First-principles data

GAM predicts that Ge substituting for Sn in AgSnInSe3 [Cmcm] (1 in 6) has a theoretical widest gap near the Fermi level of 0.969 eV and a theoretical gap between filled and empty levels of 0.969 eV. When Ge0.8Si0.2 (alloy, Fd-3m) is measured, the band gap is 0.86 eV (single crystal). WC gives tetragonal Ge4Si [I4_1/amd, No. 141] a theoretical widest gap near the Fermi level of 0.449 eV and a theoretical gap between filled and empty levels of 0.449 eV. HSE06 predicts that V(Zn)^{0} in cubic Hg2Zn2OF6 [Fd-3m, No. 227] (calculated in a cell of 44 atoms) has a theoretical widest gap near the Fermi level of 1.598 eV, a theoretical gap between filled and empty levels of 0.000 eV, a net spin moment of the cell of 2 μB and a largest spin moment on one atom of 0.399 μB. HSE06 gives V(O)^{0} (next to 2 Al) in monoclinic LaAlGeO5 [C2/c, No. 15] (calculated in a cell of 32 atoms) a theoretical widest gap near the Fermi level of 3.057 eV and a theoretical gap between filled and empty levels of 2.413 eV.